Calculations on the CaGaGeH(11-20) surface (P3m1) (6.2 Å thick layer) with PET-OMat-S (machine-learned potential) yield a surface energy of 0.72 J/m2.
With SevenNet-0 (machine-learned potential), we obtain for the Ga2AlP2As(11-20) surface (P3m1) (7.9 Å thick layer) a surface energy of 0.68 J/m2.
With SevenNet-0 (machine-learned potential), we obtain for the ordered Mg0.5Zn0.5F2(100) surface (P-42_1m) (9.5 Å thick layer) a surface energy of 0.56 J/m2.
Calculations on the antifluorite Li2Se(111) surface (Fm-3m) (6.9 Å thick layer) with PBEsol+D3 yield a surface energy of 0.58 J/m2.
With MACE-MPA-0 (machine-learned potential), we obtain for the ordered CdBeS1.5Te0.5(11-20) surface (P3m1) (7.8 Å thick layer) a surface energy of -0.06 J/m2.
Calculations on the B1 MgO(110) surface (4.5 Å thick layer) with PBEsol+D3(BJ) (remark: doubtful: it includes the strain energy of another functional's geometry) yield a surface energy of 2.92 J/m2. In experiments on MgO (Fm-3m), the surface energy is 1.2 J/m² (experimental).
With GGA-PBEsol, we obtain for the (110) surface of ZrTaC2 (P4/mmm) (9.1 Å film) a surface energy of 1.64 J/m2.
With r²SCAN, we obtain for the CsCl-type NiAl(110) surface (12.1 Å thick layer) a surface energy of 1.75 J/m2.
With GGA-PBEsol, we obtain for the Hg2In(100) surface (I4/mmm) (7.3 Å thick layer) a surface energy of 0.44 J/m2.
Calculations on the LaAlGe(110) surface (I4_1md) (6.0 Å thick layer) with SevenNet-0 (machine-learned potential) yield a surface energy of 0.76 J/m2.
Calculations on the Zr2PtNiSn2(11-20) surface (R3m) (8.9 Å thick layer) with MACE-MPA-0 (machine-learned potential) yield a surface energy of 1.55 J/m2.
Calculations on the VNbO4(100) surface (P-42_1m) (7.1 Å thick layer) with RPBE (remark: doubtful: it includes the strain energy of another functional's geometry) yield a surface energy of 0.71 J/m2.
Calculations on the MnFe2Co2(001) surface (C2/m) (8.9 Å thick layer) with GGA-PBEsol yield a surface energy of 2.95 J/m2.
Calculations on the (001) surface of IrO2 (P42/mnm) (6.3 Å film) with GGA-PBE yield a surface energy of 2.31 J/m2.
Calculations on the (100) surface of ZrTiO4 (Pmma) (7.8 Å film) with LDA (remark: doubtful: it includes the strain energy of another functional's geometry) yield a surface energy of 0.94 J/m2.
With r²SCAN, we obtain for the (110) surface of zircon-type ScPO4 (I41/amd) (4.7 Å film) (remark: doubtful: it includes the strain energy of another functional's geometry) a surface energy of 1.00 J/m2.
Calculations on the (100) surface of SnGeO4 (I-4m2) (3.9 Å film) with rigid-ion Morse (force field) yield a surface energy of 1.67 J/m2.
Calculations on the L12 Ni3Fe(111) surface (Pm-3m) (6.0 Å thick layer) with SevenNet-l3i5 (machine-learned potential) yield a surface energy of 2.12 J/m2.
Calculations on the ordered Mg0.5Zn0.5O(11-20) surface (P3m1) (9.9 Å thick layer) with GGA-PBE yield a surface energy of 1.10 J/m2.
Calculations on the FeCoNi2(110) surface (Pmmm) (6.0 Å thick layer) with LDA (remark: doubtful: it includes the strain energy of another functional's geometry) yield a surface energy of 3.00 J/m2.
With PET-MAD-S 1.6 (machine-learned potential), we obtain for the Sc2InN3(100) surface (C2/m) (9.6 Å thick layer) a surface energy of 2.38 J/m2.
Calculations on the (010) surface of Pt2AgCu3 (Amm2) (5.5 Å film) with PET-OMAD-S (machine-learned potential) yield a surface energy of 1.79 J/m2.
With MACE-MPA-0 (machine-learned potential), we obtain for the TaTiRu2(100) surface (Pmma) (6.6 Å thick layer) a surface energy of 2.03 J/m2.
Calculations on the BaNCSCl(010) surface (P2_1/m) (9.3 Å thick layer) with PET-OMAD-S (machine-learned potential) yield a surface energy of 0.26 J/m2.
Calculations on the Ga3As2Sb(100) surface (C2) (6.2 Å thick layer) with PET-OMAD-S (machine-learned potential) yield a surface energy of 0.57 J/m2.
Calculations on the LaAuO2(11-20) surface (R-3m) (3.9 Å thick layer) with PBEsol+D3 yield a surface energy of 1.01 J/m2.
With revTPSS, we obtain for the YSc2InN4(100) surface (I-4m2) (9.3 Å thick layer) (remark: doubtful: it includes the strain energy of another functional's geometry) a surface energy of 1.04 J/m2.
Calculations on the HfSnS4(110) surface (Imma) (10.2 Å thick layer) with r²SCAN (remark: doubtful: it includes the strain energy of another functional's geometry) yield a surface energy of 0.44 J/m2.
With rVV10, we obtain for the beta-CsCl(001) surface (14.2 Å thick layer) (remark: doubtful: it includes the strain energy of another functional's geometry) a surface energy of 0.18 J/m2.
Calculations on the K2PdF4(001) surface (I4/mmm) (12.8 Å thick layer) with revPBE (remark: doubtful) yield a surface energy of 0.20 J/m2.
Calculations on the MgHf2O5(001) surface (Cmcm) (10.5 Å thick layer) with PW91 (remark: doubtful: it includes the strain energy of another functional's geometry) yield a surface energy of 1.64 J/m2.
With PBE+rVV10L, we obtain for the orthorhombic perovskite SrRuO3(001) surface (5.5 Å thick layer) (remark: doubtful: it includes the strain energy of another functional's geometry) a surface energy of 1.17 J/m2.